Computed values

CuZr₂Si₂ (space group C2/m, no. 12)
functional: DFT (r2SCAN)
shear modulus: 98 GPa
Young's modulus: 242 GPa

Ga₂GeTe (space group P4̄m2, no. 115)
functional: r2SCAN+rVV10
calculated least direct gap: 0.79 eV

LuPrSe₃ (space group Pnma, no. 62)
functional: HSE06 with spin-orbit coupling where it matters, at 300 K
remark: without spin-orbit coupling
density-of-states mass of the holes in HSE06: 0.74 mₑ

Nb₈LaO₁₄ (space group Pbam, no. 55)
functional: DFT (r2SCAN)
volume: 12 Å³ per atom

KLiZnTe2 (space group I-4m2)
functional: DFT (r2SCAN)
energy of formation: -1.0 eV per atom

Ta₂Mn₄O₉ (space group P3̄c1, no. 165)
functional: r2SCAN+U
energy of the cheapest swap of two unlike atoms: 1.48 eV

CaSiO3 (space group P21/c)
functional: r2SCAN+rVV10
density: 3.18 g/cm³
energy above competing phases: 21 meV/atom
cohesive energy: 6.41 eV/atom
measured: CaSiO3 (α, P-1): density = 2.912 g/cm³

GaInGeS (space group I2₁2₁2₁, no. 24)
functional: the study of doping limits (r2SCAN, against HSE06's band edges)
p-type doping limit above the valence-band top: 0.26 eV
n-type doping limit below the conduction-band bottom: -0.36 eV

NdNbO4 (space group C2/c)
functional: DFT (r2SCAN)
elongation of the equilibrium shape: 1.1
flatness of the equilibrium shape: 1.37
share of the equilibrium shape on its main form of face: 25 %
mean surface energy of the equilibrium shape: 1.08 J/m²
formation energy of a 5 nm particle: -3.284 eV per atom
sphericity of the equilibrium shape: 0.924

Bi₈Al₁₅RuAs₈ (space group C2, no. 5)
functional: r2SCAN+rVV10
bulk modulus: 61 GPa

NiLa₂P (space group Cmcm, no. 63)
functional: DFT (r2SCAN)
volume: 26 Å³ per atom

Ga₅VTi₆ (201̄) surface (space group P2/m, no. 10)
functional: DFT (r2SCAN)
adsorption energy of F by r2SCAN: -2.95 eV

cubic GaSb
functional: HSE06+D3
volume: 28 Å³ per atom

Cs3TaO4 (space group Pnma)
functional: DFT (r2SCAN)
volume: 25 Å³ per atom

1T-HfTe2 (space group P-3m1), (0001) surface
functional: r2SCAN+rVV10
surface energy: 0.2 J/m²

InBiSe₃ (space group R3m, no. 160), scheme: MBD-FI, parts: layers
functional: HSE06+TS (on r2SCAN's structures)
exfoliation energy in HSE06+TS: 17.5 meV/Å²